Simulation summary

Formula, Case, Functional, Remark, net Pt atom uptake per ALD cycle at 400 °C [atoms/nm²]
"thermal atomic layer deposition of Pt on Pt(111) from Pt(CH2CHCH2)2 and N2O, with Pt(CH2CHCH2)2 dosed first", "doses: 10 Pa for 2 s then 100 Pa for 10 s, with 5 s purges", a mean-field microkinetic model on optB88-vdW//rev-vdW-DF2 (worse than guessing on published processes), "this model missed its lab check; the precursor already loosens a ligand as it lands; the model has no sink for the precursor's carbon, so any that stays limits growth; unlimited, CVD-like growth from an endless supply of gas, with solid C favoured", 80